DFT results

ZnIn2GeO6 (space group R3)
functional: SevenNet-l3i5+D3(BJ) (machine-learned potential)
shear modulus (Hill average): 55.51 GPa
Young's modulus (Hill average): 147.1 GPa
elastic constant C11: 270.0 GPa
elastic constant C12: 137.0 GPa
elastic constant C13: 75.53 GPa
elastic constant C33: 186.2 GPa

Bi5As4Te (space group Immm)
functional: PBEsol
density of states within about 0.2 eV of the Fermi level: 0.352 states/eV per atom

Ag3Pd3Sn2 (space group R3m), +6.75% shear strain between [0001] and [1-100]
functional: WC
density of states within about 0.2 eV of the Fermi level: 0.337 states/eV per atom
energy relative to the unstrained cell: 6.849 meV/atom
shear stress: 1.897 GPa

In2Sc3BN6 (space group Pm)
functional: PBEsol
remark: doubtful
mean electronic relative permittivity: 8.888
long-wavelength refractive index (mean over directions): 2.981

La4BiAs2Te (space group Imma)
functional: PBEsol
density of states within about 0.4 eV of the Fermi level: 0.325 states/eV per atom
energy relative to the P2/m order: 30.48 meV/atom

La4CoBiSb (space group Amm2), +3% uniaxial strain along [100], other dimensions held
functional: SOGGA11
computed band gap: 0.00 eV

ScTi2N3 (space group P-3m1)
functional: PBEsol
remark: without LO-TO splitting
highest zone-center phonon: 582 cm-1

Sr2TeSeV4O16 (space group C2/m), at 3 GPa
functional: r²SCAN
longest distance from O to its first shell of neighbours: 1.754 Å
change in volume: -6.576 %